In2GaP3 in P3m1, No. 156, tin at the indium position (Sn_In) (site 2 of 2), sublattice concentration 1/8 by MACE-MPA-0 (machine-learned potential) -> substitution energy 0.58 eV
WVS4 in C2/m, No. 12, 2D slab, thickness of 3 layers by optB88-vdW -> calculated band gap 0.00 eV
Ni4InSb in P-6m2, No. 187, (11-20) surface plane, film thickness 6.3 Å by DFT (LDA) -> density of states within about 0.2 eV of the Fermi level 0.839 states/eV per atom
ilmenite sodium niobate by DFT-r2SCAN -> bulk modulus 87 GPa; vs experiment: NaNbO3 (Pbcm): bulk modulus 157.5 GPa (298 K)
LaNi2Ge2 in I4/mmm, No. 139 by DFT-PBEsol -> density of states within about 0.2 eV of the Fermi level 0.782 states/eV per atom
BaSrZrPbO6 in P42/mmc by DFT-PBEsol -> density 6.935 g/cm³, mean distance to the nearest neighbour 2.254 Å, lattice constant a 5.931 Å, lattice constant c 8.432 Å, mean distance from Pb to its 6 nearest neighbours 2.127 Å
HfZrTi2O8 in I-4, No. 82 by DFT-PBEsol -> static dielectric constant 32.2
NbC (niobium carbide) in I4/mmm, No. 139, (001) biaxial strain, ε_∥ = +1.6% by LAK -> density of states within about 0.4 eV of the Fermi level 0.356 states/eV per atom